Computed values

PET-OMat-S (machine-learned potential) run on Ag5Cu2 in R-3m, (11-20) surface, 4.2 Å film finished: surface energy γ = 0.99 J/m²
DFT (PBEsol) run on ScPdIn2, (001) surface slab, about 11 Å thick, orientation given in the ordered crystal's axes, with magnesium in place of the outermost indium finished: ⟨dNN⟩ = 2.734 angstrom, out-of-plane distance between the outermost atoms = 10.23 angstrom, first-neighbor distance from a substitutional site to the film's host atoms = 2.656 angstrom
PET-MAD-S 1.6 (machine-learned potential) run on AgIn8(100) in I4/mmm, 9.8 Å thick finished: surface energy γ = 0.40 J/m²
MS0 run on Zn4SSe2Te in R3m finished: calculated largest Eg near the Fermi energy = 0.772 eV, calculated gap between the highest occupied and lowest unoccupied levels = 0.772 eV
HSEsol run on Au5Ag4In6 in Cm, Pb substituting for Ag (site 3 of 4), 1 in 12 finished: electronic density of states near the Fermi level (within about 0.4 eV) = 0.303 states/eV per atom
DFT (PBEsol) run on La2NiCuGe2 in P-6m2 finished: elastic stiffness constant C33 = 117.7 GPa, elastic stiffness constant C44 = 42.84 GPa, Poisson's ratio νH in the Hill approximation = 0.318, longitudinal wave velocity of the polycrystalline aggregate = 4.404 km/s, transverse wave speed cT in a polycrystalline solid = 2.274 km/s, Debye temperature ΘD from the average sound velocity = 274.9 K
HISS run on ordered Zr0.75Ti0.25S2, point defect V_Zr^{0} in a sheet, simulation box of 36 atoms finished: calculated largest Eg near the Fermi energy = 2.257 eV, calculated gap between the highest occupied and lowest unoccupied levels = 2.257 eV
r2SCAN meta-GGA run on TiVMn2S8 in P-1 (remark: doubtful: it includes the strain energy of another functional's geometry) finished: mixing enthalpy with respect to C2/m TiMnS4 and C2/m VMnS4 = 4.812 meV/atom
r2SCAN meta-GGA run on Y8IrZn2(100) in C2/m, 8.4 Å thick finished: ⟨dNN⟩ = 2.841 angstrom, height difference between the highest and lowest nuclei in the film = 6.741 angstrom, minimum atomic pair distance r_min = 2.805 angstrom
r2SCAN meta-GGA run on Ti3AlC in Pm-3m, Br substituting for C, 25% Br finished: electronic density of states near the Fermi level (within about 0.4 eV) = 0.762 states/eV per atom
DFT (PBEsol) run on Ga7N3SbAs3 in R3 finished: average volume per atom = 17.5 Å³/atom
DFT (PBEsol) run on ZrTi5N in Cm finished: electronic density of states near the Fermi level (within about 0.4 eV) = 1.035 states/eV per atom, mixing enthalpy with respect to P-31m Zr6N and P-31m Ti6N = 26.12 meV/atom